We ran hybrid DFT (HSE06) on the (100) surface plane of VCu3O6 (Cmc21) (film 7.9 angstroms in thickness) and found that its CBM depth below vacuum is 5.85 eV.
When a neutral vacancy on the silver sublattice (next to 8 Ag, 2 Al and 2 Cu) in Ag6Cu5Al (Amm2) (36-site supercell) is calculated with DFT (PBEsol), the electronic DOS in a window of about ±0.4 eV centered on the Fermi energy is 0.320 states/eV per atom.
We ran DFT (r2SCAN) on the (010) surface plane of NbV2W3Mo6 (Cmmm) (film 4.7 angstroms in thickness) and found that its calculated E_gap is 0.00 eV.
We ran DFT-LDA on In substituting for Hg (site 2 of 4) in Cd3Hg4STe6 (P1) (1 in 8) (remark: doubtful: it includes the strain energy of another functional's geometry) and found that its substitutional energy is 0.17 eV.
We ran SG4 on Cu2CdO4 (I41/a) and found that its bulk modulus is 141 GPa.
We ran hybrid DFT (HSE06) on a neutral vacancy on the potassium sublattice (site 1 of 2) in K2YSbS4 (P2/m) (32-site supercell) and found that its calculated largest energy gap near the Fermi level is 2.033 eV and its calculated energy gap between occupied and unoccupied states is 0.000 eV.
When the (110) surface plane of BaScCuTe3 (P21/m) (film 7.6 angstroms in thickness) is calculated with hybrid DFT (HSE06), the surface formation energy is 0.38 J/m².
When a sheet of Hf2SnSe6 (C2/m) (2 layers) is calculated with optB88-vdW, the valence band maximum below the vacuum level is 6.13 eV.